Al4Cu5Pt (space group P3m1), under biaxial strain of -1.2% in the (0001) plane; r2SCAN+D3(BJ)-ATM+SOC; theoretical band gap: 0.00 eV
C12H12S4 (space group P21/c), at 4 GPa; MACE-MPA-0+D3(BJ) (machine-learned potential); lowest optical-branch frequency at the BZ center (negative for an imaginary mode): 22.08 cm⁻¹
NiAuBa2Sb2 (space group P-6m2); PBEsol; electronic density of states near the Fermi level (within about 0.2 eV): 0.654 states/eV per atom; GH: 25.70 GPa; isotropic Young's modulus in the Voigt–Reuss–Hill (VRH) scheme: 66.70 GPa; C11: 106.4 GPa; C12: 59.99 GPa; C13: 29.11 GPa
C6H18B3Cl6N3Ge3 (space group R3c); SevenNet-0+D3(BJ) (machine-learned potential); C44: 5.90 GPa; Poisson's ratio (Hill): 0.277
chalcopyrite-type ZnSiP2, biaxially strained by +1.6% in the (001) plane, cell otherwise fixed; mBJ; mh* (harmonic average over directions): 0.377 mₑ; vs measured: unstrained ZnSiP2 (I-42d): hole mass = 0.4 m_e (300 K, Hall effect)
Al2Pd5Y (space group I4/mmm), under 5 GPa; r2SCAN; electronic density of states near the Fermi level (within about 0.2 eV): 0.250 states/eV per atom
Mn5Al2C3 (space group R-3m); PBEsol; formation enthalpy: -0.18 eV atom⁻¹
Mn2Ba3S6 (space group I4/mmm), collinear AFM, moments changing sign from one (100) plane to the next; PBEsol; mean atomic volume: 24.1 Å3/atom